Computed values

Within r2SCAN meta-GGA, hexagonal TiZrSbAs [P6₃mc] is found to have a shear modulus G of 65.9 GPa, an elastic modulus of 165 GPa, a Poisson coefficient of 0.25, a crystal density of 6.72 g cm⁻³, a bulk modulus of 112 GPa and a universal elastic anisotropy index of 0.87.
Within r2SCAN meta-GGA, cubic CmAg₅ [F4̄3m] is found to have a first-neighbor distance r(Ag–Ag) of 2.75 angstrom and a nearest-neighbour distance d(Cm–Ag) of 3.24 angstrom.
orthorhombic GaTlOSe [Pca2₁] was studied in r2SCAN+rVV10, where its E_form equals -1.17 eV/atom.
orthorhombic Zr₃Y [Cmcm] was studied in r2SCAN meta-GGA, where its 400–700 nm absorption cross section per volume of a sphere in water in the small-particle limit equals 13 μm²/μm³ and its 700–1350 nm absorption cross section per volume of a sphere in water in the small-particle limit equals 4.2 μm²/μm³.
tetragonal CdAg₆Te₄ [I4̄2m] was studied in r2SCAN+rVV10, where its Bader volume averaged over Ag sites equals 19.4 Å3, its Bader volume averaged over Cd sites equals 20.9 Å3 and its Bader volume averaged over Te sites equals 32.3 Å3.
triclinic C₁₀H₉CuN₃O₆PV [P1̄] was studied in r2SCAN+rVV10, where its hole effective mass mh* at 22° to the [110] axis equals 4.8 m_0 and its hole effective mass mh* at 8° to the [11̄0] axis equals 7.3 m_0.
monoclinic Ga₄Zn₂La₃ [C2/m] was studied in r2SCAN meta-GGA, where its ε1 at 633 nm equals 4.8 and its imaginary permittivity ε″ at 633 nm equals 16.
Ca3Pd2Ga9 [Immm] was studied in r2SCAN meta-GGA, where its partial DOS of Ca 3d states at EF per eV and Ca atom equals 0.25, its partial DOS of Pd 4d states at EF per eV and Pd atom equals 0.22, its partial DOS of Ga 4s states at EF per eV and Ga atom equals 0.028 and its partial DOS of Ga 4p states at EF per eV and Ga atom equals 0.24.
hexagonal Ru₂Gd [P6₃/mmc] was studied in r2SCAN meta-GGA, where its d ln M/d ln V equals 1.06 and its bulk modulus equals 161 GPa.
tetragonal PdAg₅F₈ [I4̄] was studied in r2SCAN meta-GGA, where its shear modulus G equals 9.1 GPa, its elastic modulus equals 26.1 GPa, its Poisson coefficient equals 0.44, its crystal density equals 7.09 g cm⁻³, its bulk modulus equals 63.9 GPa and its universal elastic anisotropy index equals 6.9.
cubic Sn₂FeLa₆ [Fm3̄m] was studied in r2SCAN meta-GGA, where its imaginary part of the dielectric constant due to interband transitions at 0.5 eV equals 46, its imaginary part of the dielectric constant due to interband transitions at 0.75 eV equals 48, its imaginary part of the dielectric constant due to interband transitions at 1 eV equals 30, its imaginary part of the dielectric constant due to interband transitions at 1.25 eV equals 29, its imaginary part of the dielectric constant due to interband transitions at 1.5 eV equals 20 and its imaginary part of the dielectric constant due to interband transitions at 2 eV equals 17.
W5As4 [I4/m] was studied in r2SCAN meta-GGA, where its E_form equals -0.04 eV/atom.
Within r2SCAN+U, monoclinic MoGa₂NiO₆ [C2/c] is found to have an average Bader charge of Ni of 1.35 e, an average Bader charge of Ga of 1.94 e, an average Bader charge of Mo of 2.40 e and an average Bader charge of O of -1.27 e.
monoclinic Cu₂SrGeS₄ [C2] was studied in r2SCAN meta-GGA, where its band-gap shift per unit pressure equals -55.4 meV/GPa, its calculated bandgap volume deformation potential αV equals 2.30 eV, its calculated slope of the minimum direct gap vs. ln(V/V0) equals 2.30 eV and its bulk modulus equals 41.5 GPa.
Tl8Pb [I4/mmm] was studied in r2SCAN meta-GGA, where its unscreened Drude plasma energy equals 7.11 eV, its minimum Drude plasma frequency over polarization directions equals 7.05 eV, its lowest bulk plasmon energy equals 10.03 eV, its localized surface plasmon resonance quality factor −ε1/ε2 at 633 nm equals 0.95, its solar absorptivity of the opaque material equals 21 % and its luminous transmittance T_lum for a 10 nm thin film equals 21 %.
Within r2SCAN meta-GGA, monoclinic ScMgCa₂S₄ [P2/m] is found to have an imaginary part of the dielectric constant due to interband transitions at 3 eV of 0.48 and an imaginary part of the dielectric constant due to interband transitions at 5 eV of 4.9.
Within r2SCAN meta-GGA, orthorhombic Au₆Pd₅Ni [Immm] is found to have an average Bader charge of Ni of 0.49 e, an average Bader charge of Pd of 0.04 e and an average Bader charge of Au of -0.11 e.
Within r2SCAN meta-GGA, monoclinic AlCrV₃ [C2/m] is found to have a partial DOS of V 3d states at EF per eV and V atom of 1.15, a partial DOS of Cr 3d states at EF per eV and Cr atom of 0.72 and a partial DOS of Al 3p states at EF per eV and Al atom of 0.38.
Within r2SCAN+rVV10, monoclinic NbFeTe₂ [P2₁/c] is found to have a Fe 3d electron count per atom (filled states) of 6.8, a centroid of the occupied Fe 3d PDOS (EF = 0) of -2.73 eV, a Nb 4d electron count per atom (filled states) of 4.4, a centroid of the occupied Nb 4d PDOS (EF = 0) of -2.54 eV, a Te 5s electron count per atom (filled states) of 1.8 and a centroid of the occupied Te 5s PDOS (EF = 0) of -11.78 eV.
triclinic Hg₂PbCl₆ [P1̄] was studied in r2SCAN + SOC, where its VB spin splitting equals 0.00 meV, its spin-splitting parameter α of the valence band equals 0.00 eV Å, its conduction band spin-splitting energy equals 0.00 meV and its conduction-band spin-splitting coefficient α equals 0.00 eV Å.
Within r2SCAN meta-GGA, rhombohedral Pu₃NaK₂O₁₂ [R3̄m] is found to have a me* of 2.40 m_0.
Within r2SCAN meta-GGA, SrPtGa [P63/mmc] is found to have a Pt 5d electron count per atom (filled states) of 9.2, a centroid of the occupied Pt 5d PDOS (EF = 0) of -3.28 eV, a Ga 4s electron count per atom (filled states) of 1.5, a centroid of the occupied Ga 4s PDOS (EF = 0) of -6.50 eV, a Ga 4p electron count per atom (filled states) of 2.4 and a centroid of the occupied Ga 4p PDOS (EF = 0) of -2.72 eV.
orthorhombic Au₂AgCa₂ [Immm] was studied in r2SCAN meta-GGA, where its Bader volume averaged over Ca sites equals 14.3 Å3, its Bader volume averaged over Ag sites equals 25.9 Å3 and its Bader volume averaged over Au sites equals 31.4 Å3.
trigonal GaMnLiF₆ [P3̄1c] was studied in r2SCAN+U, where its total magnetic moment per atom equals 0.00 μB per atom.